DFT results

DFT-r2SCAN run on am-InGaZnO₄, O atom (bonded to 2 In and 2 Ga; 3.31 Å from the defect) at an O vacancy (charge 0; the missing O was bonded to 2 In, 1 Ga and 1 Zn; nearest metals In at 2.1 Å, Zn at 2.2 Å, In at 2.3 Å, Ga at 2.4 Å and Zn at 3.3 Å) (remark: not checked against measurements; a learned potential made the glass; with the core hole its sign may differ) finished: initial-state O 1s binding-energy shift (relative to its element's mean in the defect-free film) = 0.67 eV, initial-state O 1s binding-energy shift (relative to the same atom without the defect) = 0.10 eV
DFT-r2SCAN run on a-In-Zn-O (cation ratio In:Zn = 5:1), O atom (bonded to 4 In; 3.73 Å from the defect) at interstitial H (charge -1; as a hydroxyl; nearest metals Zn at 2.1 Å, In at 2.5 Å, In at 2.5 Å, In at 2.6 Å and In at 3.2 Å) (remark: not checked against measurements; a learned potential made the glass; it may ionize in a larger cell; metals trap two of the electrons, and in HSE06 such forms are almost never as stable as charge +1; without the cell's charged background, about 0.2 eV higher per unit of positive charge; with the core hole its sign may differ) finished: initial-state O 1s binding-energy shift (relative to its element's mean in the defect-free film) = 0.22 eV, initial-state O 1s binding-energy shift (relative to the same atom without the defect) = -0.11 eV
DFT-r2SCAN run on a-In-Ga-O (cation ratio In:Ga = 2:1), O atom (bonded to 3 In; 3.15 Å from the defect) at interstitial H (charge -1; as a hydroxyl; nearest metals Ga at 2.4 Å, In at 2.7 Å, In at 2.8 Å, In at 2.8 Å and In at 3.2 Å) (remark: not checked against measurements; a learned potential made the glass; it may ionize in a larger cell; metals trap two of the electrons, and in HSE06 such forms are almost never as stable as charge +1; without the cell's charged background, about 0.2 eV higher per unit of positive charge; with the core hole its sign may differ) finished: initial-state O 1s binding-energy shift (relative to its element's mean in the defect-free film) = -0.50 eV, initial-state O 1s binding-energy shift (relative to the same atom without the defect) = 0.10 eV
DFT-r2SCAN run on amorphous In-Ga-Zn oxide (In:Ga:Zn = 2:2:1), O atom (bonded to 1 In and 2 Ga; 3.80 Å from the defect) at interstitial H (charge +1; as a hydroxyl; nearest metals Zn at 2.4 Å, Zn at 2.6 Å, In at 2.7 Å, In at 2.7 Å and In at 2.8 Å) (remark: not checked against measurements; a learned potential made the glass; without the cell's charged background, about 0.2 eV higher per unit of positive charge; with the core hole its sign may differ) finished: initial-state O 1s binding-energy shift (relative to its element's mean in the defect-free film) = -0.08 eV, initial-state O 1s binding-energy shift (relative to the same atom without the defect) = 0.34 eV
DFT-r2SCAN run on amorphous oxide with a metal composition of In:Ga:Zn = 5:1:3, O atom (bonded to 2 In and 2 Zn; 3.42 Å from the defect) at an O vacancy (charge 0; the missing O was bonded to 4 In; nearest metals In at 1.7 Å, In at 1.9 Å, In at 2.1 Å, In at 2.6 Å and Zn at 3.2 Å) (remark: not checked against measurements; a learned potential made the glass; it may ionize in a larger cell; with the core hole its sign may differ) finished: initial-state O 1s binding-energy shift (relative to its element's mean in the defect-free film) = -0.18 eV, initial-state O 1s binding-energy shift (relative to the same atom without the defect) = -0.17 eV
DFT-r2SCAN run on amorphous oxide with a metal composition of In:Ga:Zn = 1:1:2, O atom (bonded to 1 In and 3 Zn; 3.03 Å from the defect) at an O vacancy (charge +2; the missing O was bonded to 1 In and 2 Ga; nearest metals In at 2.2 Å, Ga at 3.0 Å, Ga at 3.0 Å, Zn at 3.1 Å and Ga at 3.4 Å) (remark: not checked against measurements; a learned potential made the glass; without the cell's charged background, about 0.2 eV higher per unit of positive charge; with the core hole its sign may differ) finished: initial-state O 1s binding-energy shift (relative to its element's mean in the defect-free film) = 0.34 eV, initial-state O 1s binding-energy shift (relative to the same atom without the defect) = 0.30 eV
DFT-r2SCAN run on amorphous In-Ga-Zn oxide (In:Ga:Zn = 3:1:1), O atom (bonded to 2 In and 2 Zn; 2.27 Å from the defect) at interstitial H (charge +1; as a hydroxyl; nearest metals In at 2.4 Å, In at 2.5 Å, In at 2.6 Å, Ga at 3.1 Å and In at 3.1 Å) (remark: not checked against measurements; a learned potential made the glass; without the cell's charged background, about 0.2 eV higher per unit of positive charge; with the core hole its sign may differ) finished: initial-state O 1s binding-energy shift (relative to its element's mean in the defect-free film) = -0.14 eV, initial-state O 1s binding-energy shift (relative to the same atom without the defect) = 0.12 eV
DFT-r2SCAN run on amorphous Ga2O3, O atom (bonded to 3 Ga; 3.44 Å from the defect) at an O vacancy (charge 0; the missing O was bonded to 3 Ga; nearest metals Ga at 1.5 Å, Ga at 1.6 Å, Ga at 2.2 Å, Ga at 3.4 Å and Ga at 3.5 Å) (remark: not checked against measurements; a learned potential made the glass; with the core hole its sign may differ) finished: initial-state O 1s binding-energy shift (relative to its element's mean in the defect-free film) = 0.15 eV, initial-state O 1s binding-energy shift (relative to the same atom without the defect) = 0.02 eV
DFT-r2SCAN run on amorphous In-Ga-Zn oxide (In:Ga:Zn = 5:1:6), O atom (bonded to 1 In and 3 Zn; 3.07 Å from the defect) at interstitial H (charge +1; as a hydroxyl; nearest metals Zn at 2.2 Å, Zn at 2.5 Å, In at 2.6 Å, In at 2.7 Å and Ga at 2.9 Å) (remark: not checked against measurements; a learned potential made the glass; without the cell's charged background, about 0.2 eV higher per unit of positive charge; with the core hole its sign may differ) finished: initial-state O 1s binding-energy shift (relative to its element's mean in the defect-free film) = -0.39 eV, initial-state O 1s binding-energy shift (relative to the same atom without the defect) = 0.24 eV
DFT-r2SCAN run on amorphous Ga-Zn oxide (Ga:Zn = 1:1), O atom (bonded to 3 Ga; 2.78 Å from the defect) at interstitial H (charge +1; as a hydroxyl; nearest metals Ga at 2.4 Å, Ga at 2.5 Å, Ga at 2.5 Å, Zn at 2.6 Å and Zn at 2.7 Å) (remark: not checked against measurements; a learned potential made the glass; without the cell's charged background, about 0.2 eV higher per unit of positive charge; with the core hole its sign may differ) finished: initial-state O 1s binding-energy shift (relative to its element's mean in the defect-free film) = 0.57 eV, initial-state O 1s binding-energy shift (relative to the same atom without the defect) = 0.29 eV
DFT-r2SCAN run on amorphous In-Zn oxide (In:Zn = 1:1), O atom (bonded to 2 In and 2 Zn; to 1 In and 2 Zn without the defect; 3.90 Å from the defect) at an O vacancy holding two H (charge 0; as two H on metals; the missing O was bonded to 4 In; nearest metals In at 2.1 Å, In at 2.1 Å, In at 2.3 Å, In at 2.5 Å and In at 3.5 Å) (remark: not checked against measurements; a learned potential made the glass; includes a lasting rearrangement of the glass; with the core hole its sign may differ) finished: initial-state O 1s binding-energy shift (relative to its element's mean in the defect-free film) = -0.59 eV, initial-state O 1s binding-energy shift (relative to the same atom without the defect) = -0.08 eV
DFT-r2SCAN run on amorphous In-Ga oxide (In:Ga = 1:2), O atom (bonded to 2 In and 2 Ga; 3.59 Å from the defect) at an O vacancy (charge +2; the missing O was bonded to 1 In and 2 Ga; nearest metals Ga at 2.1 Å, In at 2.1 Å, Ga at 2.2 Å, Ga at 2.6 Å and Ga at 3.4 Å) (remark: not checked against measurements; a learned potential made the glass; includes a lasting rearrangement of the glass; without the cell's charged background, about 0.2 eV higher per unit of positive charge; with the core hole its sign may differ) finished: initial-state O 1s binding-energy shift (relative to its element's mean in the defect-free film) = 0.42 eV, initial-state O 1s binding-energy shift (relative to the same atom without the defect) = 0.20 eV
DFT-r2SCAN run on amorphous oxide with a metal composition of In:Ga:Zn = 1:2:1, O atom (bonded to 2 In and 1 Ga; 2.89 Å from the defect) at an O vacancy holding one H (charge +1; as H on metal; the missing O was bonded to 1 In, 1 Ga and 1 Zn; nearest metals Ga at 1.7 Å, Zn at 1.9 Å, In at 2.9 Å, Zn at 3.5 Å and Ga at 3.5 Å) (remark: not checked against measurements; a learned potential made the glass; includes a lasting rearrangement of the glass; without the cell's charged background, about 0.2 eV higher per unit of positive charge; with the core hole its sign may differ) finished: initial-state O 1s binding-energy shift (relative to its element's mean in the defect-free film) = 0.06 eV, initial-state O 1s binding-energy shift (relative to the same atom without the defect) = 0.14 eV
DFT-r2SCAN run on amorphous In2O3, O atom (bonded to 4 In; 2.66 Å from the defect) at an O vacancy holding two H (charge 0; as two H on metals; the missing O was bonded to 4 In; nearest metals In at 2.1 Å, In at 2.4 Å, In at 2.7 Å, In at 2.8 Å and In at 3.5 Å) (remark: not checked against measurements; a learned potential made the glass; includes a lasting rearrangement of the glass; with the core hole its sign may differ) finished: initial-state O 1s binding-energy shift (relative to its element's mean in the defect-free film) = 0.97 eV, initial-state O 1s binding-energy shift (relative to the same atom without the defect) = -0.14 eV
DFT-r2SCAN run on amorphous In-Zn oxide (In:Zn = 2:1), O atom (bonded to 4 In; 3.12 Å from the defect) at interstitial H (charge -1; as a hydroxyl; nearest metals In at 2.5 Å, Zn at 2.6 Å, In at 2.7 Å, In at 2.9 Å and In at 2.9 Å) (remark: not checked against measurements; a learned potential made the glass; it may ionize in a larger cell; metals trap two of the electrons, and in HSE06 such forms are almost never as stable as charge +1; includes a lasting rearrangement of the glass; without the cell's charged background, about 0.2 eV higher per unit of positive charge; with the core hole its sign may differ) finished: initial-state O 1s binding-energy shift (relative to its element's mean in the defect-free film) = -0.15 eV, initial-state O 1s binding-energy shift (relative to the same atom without the defect) = -0.64 eV
DFT-r2SCAN run on amorphous oxide with a metal composition of In:Ga:Zn = 1:3:2, O atom (bonded to 4 Zn; 3.94 Å from the defect) at an O vacancy holding two H (charge +2; as one H on metal and a hydroxyl; the missing O was bonded to 2 Ga and 1 Zn; nearest metals Ga at 1.9 Å, Ga at 2.0 Å, Zn at 2.9 Å, Ga at 3.3 Å and Ga at 3.3 Å) (remark: not checked against measurements; a learned potential made the glass; without the cell's charged background, about 0.2 eV higher per unit of positive charge; with the core hole its sign may differ) finished: initial-state O 1s binding-energy shift (relative to its element's mean in the defect-free film) = 0.09 eV, initial-state O 1s binding-energy shift (relative to the same atom without the defect) = 0.36 eV